{"formula": "Ir4Mn", "sg": "I4/m", "case": "(110) surface plane, 12.7-Å-thick slab", "xc": "PBEsol+DMFT", "remark": "not the ground state", "largest persistent d-electron local moment in the paramagnet [Bohr magnetons]": 3.297, "max. d-shell μ_inst [Bohr magnetons]": 3.531}